First-principles data

When TiSi2O6 in C2 (-0.5% biaxial strain in the (100) plane) is calculated with DFT (r2SCAN), the hole mass (harmonic mean over directions) is 2.748 m_e.
When Zr3N4 in I-43d is calculated with DFT (PBEsol) (remark: doubtful), the hole mass (harmonic mean over directions) is 1.223 m_e.
When 3C-SiC in F-43m (+2.4% uniaxial strain along [001], other dimensions held) is calculated with WC, the hole mass (harmonic mean over directions) is 0.496 m_e, the energy relative to the unstrained cell is 6.523 meV/atom and the uniaxial stress, positive in tension is 9.266 GPa. Experimentally, unstrained SiC (3C, F-43m) has a hole mass of 0.45 m_e.
We ran DFT (r2SCAN) on KLaSiS4 in P21/m (+2.4% biaxial strain in the (001) plane) and found that its hole mass (harmonic mean over directions) is 0.930 m_e, its energy relative to the unstrained cell is 5.709 meV/atom and its mean in-plane stress, positive in tension is 1.477 GPa.
When α-AlF3 in R-3c (at 6 GPa) is calculated with DFT (PBE) (remark: doubtful), the hole mass (harmonic mean over directions) is 4.429 m_e.
We ran r2SCAN+rVV10 on Ba2TiPbO6 in Amm2 (-1.5% uniaxial strain along [100]) (remark: doubtful) and found that its hole mass (harmonic mean over directions) is 0.594 m_e.
We ran revTPSS on TaNbN2 in C2 (-3.6% uniaxial strain along [100]) and found that its hole mass (harmonic mean over directions) is 0.766 m_e, its energy relative to the unstrained cell is 30.29 meV/atom and its uniaxial stress, positive in tension is -25.07 GPa.
When RbOH in P21/m (+0.75% biaxial strain in the (010) plane) is calculated with DFT (r2SCAN), the hole mass (harmonic mean over directions) is 2.027 m_e.
We ran DFT (PBEsol) on TiSiO4 in P6_3mc (remark: doubtful) and found that its hole mass (harmonic mean over directions) is 1.788 m_e.
We ran DFT (PBE) on HfPtSi in F-43m and found that its hole mass (harmonic mean over directions) is 0.427 m_e.
When Ca2PbZrO6 in Fm-3m is calculated with LAK, the hole mass (harmonic mean over directions) is 1.354 m_e.
We ran DFT (PBE) on Mg6CdZnO8 in C2/m and found that its hole mass (harmonic mean over directions) is 1.071 m_e.
We ran DFT (PBE) on Sn2SiGe7C10 in C2 (+2.25% shear strain between [100] and [001]) and found that its hole mass (harmonic mean over directions) is 0.373 m_e, its energy relative to the unstrained cell is 3.437 meV/atom and its shear stress is 3.804 GPa.
When Ga2AlBP4 in P3m1 is calculated with DFT (r2SCAN), the hole mass (harmonic mean over directions) is 0.321 m_e.
When Ga4InP4As in R3m is calculated with DFT (PBEsol), the hole mass (harmonic mean over directions) is 0.190 m_e.
When InLi7O4 in C2/m is calculated with DFT (PBE), the hole mass (harmonic mean over directions) is 3.123 m_e, the shear modulus (Hill average) is 10.58 GPa, the Young's modulus (Hill average) is 29.18 GPa, the Poisson's ratio (Hill average) is 0.379 and the longitudinal speed of sound in a polycrystal is 4.766 km/s.
When TiSi2C3 in P3m1 is calculated with GLLB-SC, the hole mass (harmonic mean over directions) is 0.760 m_e.
When Ga3LuO6 in Cm is calculated with DFT (PBE) (remark: doubtful), the hole mass (harmonic mean over directions) is 1.505 m_e.
We ran DFT-LDA on Tl2ClBr in P4/mmm and found that its hole mass (harmonic mean over directions) is 0.291 m_e, its shear modulus (Hill average) is 10.00 GPa, its Young's modulus (Hill average) is 27.25 GPa, its elastic constant C11 is 47.73 GPa and its elastic constant C12 is 41.27 GPa.
When Y2InAlN4 in P2/m is calculated with DFT (PBEsol) (remark: doubtful), the hole mass (harmonic mean over directions) is 0.753 m_e.
We ran DFT (PBEsol) on HgZn3S4 in P3m1 (+0.75% biaxial strain in the (0001) plane) and found that its hole mass (harmonic mean over directions) is 0.356 m_e.
When Pb3Nb2O8 in C2 is calculated with mBJ, the hole mass (harmonic mean over directions) is 1.323 m_e.
We ran DFT (r2SCAN) on CsScMo2O8 in P-3m1 (-1% uniaxial strain along [1-100]) (remark: doubtful) and found that its hole mass (harmonic mean over directions) is 3.461 m_e.
We ran DFT-LDA on InAlSn2O6 in R3 (+1% biaxial strain in the (0001) plane, other dimensions held) and found that its hole mass (harmonic mean over directions) is 2.225 m_e.